Calculated properties

Q: What does r2SCAN meta-GGA give for a CrNb2O3(210) slab [P4/mmm]?
A: The γ_surf is 1.85 J m⁻².

Task: estimate the r2SCAN meta-GGA result for a Ta4Co2C(311) slab [Fd-3m].
Answer: γ_surf 3.22 J m⁻²

Q: What does r²SCAN+rVV10 give for the (110) surface of BaIr4As12 [Im-3]?
A: The γ_surf is 1.07 J m⁻².

Q: What does r2SCAN meta-GGA give for the (011) surface of VSbO4 [C2/c]?
A: The γ_surf is 0.04 J m⁻².

Task: estimate the r²SCAN+rVV10 result for a Ba2Ga(201) slab [Pnma].
Answer: γ_surf 0.55 J m⁻²

Task: estimate the r²SCAN+rVV10 result for a Li3Ca3RhPd2(0001) slab [P-62m].
Answer: γ_surf 0.92 J m⁻²

Task: estimate the r²SCAN+rVV10 result for a LiAl5Sb4Te2(302) slab [C2].
Answer: γ_surf 0.63 J m⁻²

Task: estimate the GGA-PBEsol result for a TaNiB2(150) slab [Cmcm] (treated as non-magnetic).
Answer: γ_surf 2.92 J m⁻²

Task: estimate the r²SCAN+rVV10 result for a BAsO3(10-10) slab [P-3].
Answer: γ_surf 0.09 J m⁻²

Task: estimate the r2SCAN meta-GGA result for the (20-21) surface of TiTcGe [P-62m].
Answer: γ_surf 2.28 J m⁻²

Task: estimate the r2SCAN meta-GGA result for an alpha-germanium monotelluride(01-12) slab.
Answer: γ_surf 0.22 J m⁻²

Q: What does r2SCAN meta-GGA give for a Na3SrTa4O12(110) slab [Im-3]?
A: The γ_surf is 1.52 J m⁻².